First-principles data

At the r2SCAN level, Pd$_2$AgAuZn [No. 63] shows a ΔH$_f$ of -0.34 eV/atom.
At the SOGGA level, Pt2AgSe3 [P-3m1] shows a ΔH$_f$ of -0.28 eV/atom.
According to BEEF-vdW, SrMgPd$_2$ [No. 166] (remark: doubtful: it includes the strain energy of another functional's geometry) has a ΔH$_f$ of -0.61 eV/atom.
At the HSE06 level, LaY$_2$In [No. 119] (remark: doubtful: it includes the strain energy of another functional's geometry) shows a ΔH$_f$ of -0.30 eV/atom.
At the LDA level, HgTl$_2$SnI$_4$ [No. 12] (remark: doubtful: it includes the strain energy of another functional's geometry) shows a ΔH$_f$ of -0.64 eV/atom.
According to optB88-vdW, Pt$_2$NiCu$_5$ [No. 160] (remark: doubtful: it includes the strain energy of another functional's geometry) has a ΔH$_f$ of -0.02 eV/atom.
According to PET-OMat-S (machine-learned potential), CsRbPtBi$_2$ [No. 63] has a ΔH$_f$ of -0.33 eV/atom.
According to TM, TiRh$_3$In$_2$ [No. 65] (remark: doubtful: it includes the strain energy of another functional's geometry) has a ΔH$_f$ of -0.65 eV/atom.
At the HSE06 level, ordered ZrSe$_{1.75}$S$_{0.25}$ [No. 160] shows a ΔH$_f$ of -1.57 eV/atom.
At the r2SCAN level, TiRuFeGe [F-43m] shows a ΔH$_f$ of -0.50 eV/atom.
According to r2SCAN, Ti$_3$W$_5$O$_{16}$ [No. 1] has a ΔH$_f$ of -2.37 eV/atom.
According to r²SCAN+D4, monoclinic SSb2SeTe [Cm] (remark: doubtful: it includes the strain energy of another functional's geometry) has a ΔH$_f$ of -0.21 eV/atom.
At the PBEsol level, LuSc$_5$Se$_4$S$_4$ [No. 2] shows a ΔH$_f$ of -1.90 eV/atom.
According to PBEsol, chalcopyrite CuInSe$_2$ [No. 122] (remark: doubtful: it includes the strain energy of another functional's geometry) has a ΔH$_f$ of -0.36 eV/atom. In the lab, it shows a formation enthalpy of -0.52 eV/atom.
At the PET-MAD-S 1.6+D3(BJ) (machine-learned potential) level, FrKCl$_2$ [No. 166] shows a ΔH$_f$ of -2.22 eV/atom.
According to PET-OMat-S (machine-learned potential), KCl$_2$ [No. 12] has a ΔH$_f$ of -1.52 eV/atom.
At the PBEsol level, PdNiAuIn2 [P3m1] shows a ΔH$_f$ of -0.29 eV/atom.
At the r2SCAN level, PdCu$_8$ [No. 139] shows a ΔH$_f$ of -0.05 eV/atom.
At the r²SCAN+D3(BJ) level, TiTeSe$_2$ [No. 6] shows a ΔH$_f$ of -0.83 eV/atom.
At the PET-OMAD-S (machine-learned potential) level, Lu6PS4 [Cmcm] shows a ΔH$_f$ of -1.64 eV/atom.
At the PBEsol level, Mg$_4$YCu$_2$ [No. 166] shows a ΔH$_f$ of -0.08 eV/atom.
At the PBEsol level, CuCdHgAlSe4 [I-4] shows a ΔH$_f$ of -0.48 eV/atom.
According to rVV10, LaTlI [P-3m1] has a ΔH$_f$ of -1.07 eV/atom.
At the vdW-DF-cx level, B2 LuCd (remark: doubtful: it includes the strain energy of another functional's geometry) shows a ΔH$_f$ of -0.30 eV/atom.